Simulation summary

Crystal & Symmetry & System & Theory & Remark & Result & measured \\
\hline
(0001)-oriented cobalt surface & R-3m, #166 & 14.7 Å thick film & r2SCAN+rVV10 & - & D(E) averaged from about 0.2 eV below to about 0.2 eV above E_F 0.794 states/eV per atom; maximum spin magnetic moment on a single atom 2.130 μ_B & - \\
(110)-oriented Al3CoNi3Pt surface & P4mm, #99 & 4.0 Å thick film & r²SCAN & - & D(E) averaged from about 0.2 eV below to about 0.2 eV above E_F 0.682 states/eV per atom & - \\
Ba2Sr2Zn & I4/mmm & - & r²SCAN & - & D(E) averaged from about 0.2 eV below to about 0.2 eV above E_F 1.160 states/eV per atom & - \\
HfZrGa2 & I41md & (110) surface, 8.1 Å film & LDA & - & D(E) averaged from about 0.2 eV below to about 0.2 eV above E_F 0.896 states/eV per atom & - \\
Ni3Fe & P63/mmc & - & SCAN+rVV10 & - & D(E) averaged from about 0.2 eV below to about 0.2 eV above E_F 0.657 states/eV per atom; spin polarisation in the vicinity of the Fermi level -60.36 %; maximum spin magnetic moment on a single atom 3.163 μ_B & Ni3Fe (phase not stated): ordered moment 2.97 μB (for Fe, ordered alloy, order about 0.9 assumed, neutron diffraction) \\
(001)-oriented Ru6Ta5Zr surface & P2/m, #10 & 20.4 Å thick film & HSE06 & - & D(E) averaged from about 0.2 eV below to about 0.2 eV above E_F 0.498 states/eV per atom & - \\
MnPdS2 & R-3m & (11-20) surface, 9.3 Å film & HSE06 & - & D(E) averaged from about 0.2 eV below to about 0.2 eV above E_F 0.231 states/eV per atom; spin polarisation in the vicinity of the Fermi level 88.14 %; maximum spin magnetic moment on a single atom 4.102 μ_B & - \\
(110)-oriented Al2CuNi surface & Fm-3m, #225 & 6.2 Å thick film & PBEsol & - & D(E) averaged from about 0.2 eV below to about 0.2 eV above E_F 0.401 states/eV per atom & - \\
CoPt2Ni & R-3m & (11-20) surface, 6.7 Å film & vdW-DF-cx & - & D(E) averaged from about 0.2 eV below to about 0.2 eV above E_F 1.431 states/eV per atom; spin polarisation in the vicinity of the Fermi level -60.28 %; maximum spin magnetic moment on a single atom 2.043 μ_B & - \\
(11-20)-oriented LaMgNi2P2 surface & P-3m1, #164 & 5.9 Å thick film & LDA & - & D(E) averaged from about 0.2 eV below to about 0.2 eV above E_F 0.546 states/eV per atom & - \\
CaLaIrCu & Amm2 & - & PBEsol & - & D(E) averaged from about 0.2 eV below to about 0.2 eV above E_F 0.571 states/eV per atom; average electron speed at the Fermi level 4.030 10⁵ m/s; shear modulus (VRH average) 29.09 GPa; isotropic Young's modulus in the Voigt–Reuss–Hill (VRH) scheme 76.18 GPa; ν_H 0.309; polycrystalline longitudinal sound velocity 3.640 km/s & - \\
Mg3Ga & Pm-3m & (111) surface, 12.5 Å film & PBEsol & doubtful & D(E) averaged from about 0.2 eV below to about 0.2 eV above E_F 0.419 states/eV per atom & - \\
Cu2Si & P-62m & (10-10) surface, 15.9 Å film & LDA & - & D(E) averaged from about 0.2 eV below to about 0.2 eV above E_F 0.278 states/eV per atom & - \\
(100)-oriented Co3Mn4Rh surface & I4/mmm, #139 & 10.1 Å thick film & r²SCAN & - & D(E) averaged from about 0.2 eV below to about 0.2 eV above E_F 0.692 states/eV per atom; spin polarisation in the vicinity of the Fermi level 54.21 %; maximum spin magnetic moment on a single atom 3.792 μ_B & - \\
(110)-oriented PbYb surface & P4/mmm, #123 & 7.5 Å thick film & MVS & doubtful & D(E) averaged from about 0.2 eV below to about 0.2 eV above E_F 0.612 states/eV per atom & - \\
(111)-oriented CuSn2 surface & Fm-3m, #225 & 18.5 Å thick film & OFR2 & - & D(E) averaged from about 0.2 eV below to about 0.2 eV above E_F 0.452 states/eV per atom & - \\
CrHfP & - & (001) surface slab, about 8 Å thick, with zirconium in place of the outermost hafnium & PBEsol & - & D(E) averaged from about 0.2 eV below to about 0.2 eV above E_F 0.821 states/eV per atom & - \\
(100)-oriented HfSi4Ti surface & Pmma, #51 & 9.0 Å thick film & N12 & - & D(E) averaged from about 0.2 eV below to about 0.2 eV above E_F 0.379 states/eV per atom & - \\
(110)-oriented BiInMgSn surface & P4mm, #99 & 14.6 Å thick film & r²SCAN & doubtful & D(E) averaged from about 0.2 eV below to about 0.2 eV above E_F 0.402 states/eV per atom & - \\
(010)-oriented AsCuFr surface & C2/m, #12 & 6.2 Å thick film & PBEsol & - & D(E) averaged from about 0.2 eV below to about 0.2 eV above E_F 0.610 states/eV per atom & - \\
Co2Ir2Ru & - & (0001) surface slab, film thickness ~10 Å, plane indexed on the ordered lattice, Rh replacing the outermost Ir atoms & HSE06 & - & D(E) averaged from about 0.2 eV below to about 0.2 eV above E_F 0.376 states/eV per atom; spin polarisation in the vicinity of the Fermi level -33.07 %; maximum spin magnetic moment on a single atom 2.334 μ_B & - \\
Ca2Ga6Zn & C2/m, #12 & - & HSE06 & - & D(E) averaged from about 0.2 eV below to about 0.2 eV above E_F 0.275 states/eV per atom & - \\
CuMg5 & - & (10-10) surface slab, film thickness ca. 9 Å, Miller–Bravais indices {11-20} in the underlying hexagonal lattice & r²SCAN & - & D(E) averaged from about 0.2 eV below to about 0.2 eV above E_F 0.386 states/eV per atom & - \\
Al8Si & I4/mmm & (101) surface, 14.4 Å film & r²SCAN & doubtful & D(E) averaged from about 0.2 eV below to about 0.2 eV above E_F 0.437 states/eV per atom & - \\
Au3BaGe & - & (100) surface slab, film thickness ~12 Å, plane indexed on the ordered lattice, Cu replacing the outermost Au atoms & HSE06 & - & D(E) averaged from about 0.2 eV below to about 0.2 eV above E_F 0.350 states/eV per atom & - \\
tantalum diarsenide & - & (101) surface slab, about 10 Å thick, with phosphorus in place of the outermost arsenic & PBEsol & - & D(E) averaged from about 0.2 eV below to about 0.2 eV above E_F 0.461 states/eV per atom & - \\
PtPd2Ag6 & C2/m & (100) surface, 16.9 Å film & vdW-DF3-opt2 & - & D(E) averaged from about 0.2 eV below to about 0.2 eV above E_F 0.324 states/eV per atom & - \\
Hf2Ni3CuAl2 & P3m1 & (11-20) surface, 6.1 Å film & HSE12s & - & D(E) averaged from about 0.2 eV below to about 0.2 eV above E_F 0.649 states/eV per atom & - \\
GaIrO6Sr & P312, #149 & - & EV93 & - & D(E) averaged from about 0.2 eV below to about 0.2 eV above E_F 0.745 states/eV per atom & - \\
(010)-oriented LaRuSi2 surface & P2_1/m, #11 & 6.1 Å thick film & rev-vdW-DF2 & - & D(E) averaged from about 0.2 eV below to about 0.2 eV above E_F 0.586 states/eV per atom & - \\
(10-10)-oriented HfP2Sc surface & R-3m, #166 & 6.4 Å thick film & optB88-vdW & - & D(E) averaged from about 0.2 eV below to about 0.2 eV above E_F 0.688 states/eV per atom & - \\
(101)-oriented CaPb surface & P4/mmm, #123 & 11.2 Å thick film & r2SCAN+rVV10 & doubtful & D(E) averaged from about 0.2 eV below to about 0.2 eV above E_F 0.527 states/eV per atom & - \\